When a (111) film of W (about 7 Å thick) is calculated with r2SCAN+rVV10, the work function φ is 4.4 eV.